First-principles data

TaS2 (tantalum disulphide), freestanding sheet, 2L, θ = 180°, S-over-hollow registry / LDA (VWN) / density of states within about 0.2 eV of the Fermi level 0.745 states/eV per atom
NbS2 (niobium(IV) sulfide), freestanding sheet, 2L, parallel orientation, S eclipsing S / DFT (LDA) / density of states within about 0.2 eV of the Fermi level 0.833 states/eV per atom / binding energy of the two layers 0.231 J/m²